First-principles data

hexagonal SiP2O7 [P63/m] | hybrid DFT (HSE06) | net magnetization: 0.00 μB per atom
monticellite (CaMgSiO4) | r2SCAN0 | theoretical bandgap: 7.75 eV
zircon-type YAsO4, nitrogen interstitial | DFT (r2SCAN) (remark: with the framework broken) | binding energy for single-N insertion: -4.19 eV
ScRuSi [Pnma] | DFT (r2SCAN) | ΔHf: -0.94 eV/atom
scheelite-type NaDyW2O8(213) surface [I-4] | DFT (r2SCAN) | surface energy: 0.79 J m-2
La2ZrO5 [Pnma] | r2SCAN+rVV10 | volume per atom: 16.4 A^3/atom
trigonal Ba5Ta4O15 [P-3m1] | hybrid DFT (HSE06) | theoretical Eg (direct): 4.67 eV | theoretical density: 7.96 g/cc | decomposition energy ΔEd (compound minus competing phases): -22 meV per atom
rhombohedral InSn6Te8 [R-3] | r2SCAN+rVV10 | ΔHf: -0.20 eV/atom
hexagonal RuO3 [P6322] | DFT (r2SCAN) | bulk modulus K: 176 GPa
rhombohedral NaHoTe2 [R-3m] | r2SCAN+rVV10 | theoretical density: 5.98 g/cc | decomposition energy ΔEd (compound minus competing phases): -110 meV per atom
Rh3AuZn4 [Pmmm] | DFT (r2SCAN) | ΔHf: -0.43 eV/atom
monoclinic ordered Mg0.9375Hg0.0625Te0.5S0.5 [C2] | HSEsol | net magnetization: 0.00 μB per atom
tetragonal PdTlAs [P4/nmm] | DFT (r2SCAN) | net magnetization: 0.00 μB per atom
tetragonal Zr4TaC4 [I4/m] | DFT (r2SCAN) | volume per atom: 14.0 A^3/atom
rhombohedral AuInSe2 [R-3m] | r2SCAN+rVV10 | net magnetization: 0.00 μB per atom
tetragonal Pd3Ag(114) surface [I4/mmm] | DFT (r2SCAN) (remark: on (114), next to Pd) | ΔE‡_diss(H2S*, r²SCAN): 0.09 eV | transition-state (TS) energy for H2S splitting at the r2SCAN level: -0.767 eV
cubic YBi12O20 [I23], neutral vacancy on the oxygen sublattice | DFT (r2SCAN) | net moment change per monovacancy (ΔM_vac): 0.00 μ_B
monoclinic KGdSiS4 [P21/m] | r2SCAN+U, at the ground state's structure | estimated depth of the Ce³⁺ 5d level below the conduction band edge: 0.19 eV
orthorhombic Al5Ge [Cmmm], fluorine interstitial | DFT (r2SCAN) (remark: sensitive to the k-mesh) | binding energy for single-F insertion: 2.62 eV
cubic MgPt7(110) surface [Fm-3m] | DFT (r2SCAN) | surface energy: 1.90 J m-2
hexagonal YFe3(10-12) surface [P63/mmc] | DFT (r2SCAN) | work function: 3.30 eV
cubic PtAsP [P213] | DFT (r2SCAN) | shear modulus: 115 GPa | modulus of elasticity in tension: 282 GPa
cubic RhAsTe(110) surface [P213] | r2SCAN+rVV10 | surface energy: 1.44 J m-2
cubic V2MoRu [Fm-3m] | DFT (PBEsol) | theoretical density: 9.19 g/cc | decomposition energy ΔEd (compound minus competing phases): -22 meV per atom | density of states at the Fermi energy: 0.42 per eV per atom